Crystal; Symmetry; Case; Method; Density of states within about 0.4 eV of the Fermi level [states/eV per atom]
As8Te3; C2/m; neutral vacant As site (Va_As) (site 3 of 4), periodic cell with 33 atoms; rMS-RPBEl; 0.326
IrMo3Ta4; Pmmm; neutral vacant Ir site (Va_Ir), periodic cell with 32 atoms; vdW-DF3-opt1; 0.622